Task: estimate the SevenNet-l3i5 (machine-learned potential) result for Y4CoTe3 (#65).
Answer: formation energy -1.06 eV per atom

Q: What does vdW-DF-C09 give for Cu2NiSn (P4/nmm) (on the lattice of Ag2NiSn)?
A: The calculated band gap is 0.00 eV.

Q: What does PBEsol0 give for LiBa2CuO4 (#123)?
A: The calculated smallest direct gap is 3.067 eV.

Task: estimate the PET-OMat-S (machine-learned potential) result for CrAs2 (Pa-3).
Answer: bulk modulus 92 GPa

Task: estimate the r2SCAN result for Hf4NiGaN2 (#187) (lattice parameters set to Hf4ZnGaN2 values).
Answer: mean distance to the nearest neighbour 2.404 Å and mean distance from the Ni site to its 12 nearest neighbours 2.971 Å

Q: What does evGW0@PBEsol give for RuO4 (#15) (P = 6 GPa)?
A: The calculated smallest direct gap is 4.433 eV.

Q: What does PET-OMat-S (machine-learned potential) give for TaPt2 (Immm)?
A: The lowest optical phonon at the zone centre (negative if imaginary) is 99.58 cm⁻¹.

Task: estimate the TM result for CuSnAs (#166).
Answer: density of states within about 0.2 eV of the Fermi level 0.297 states/eV per atom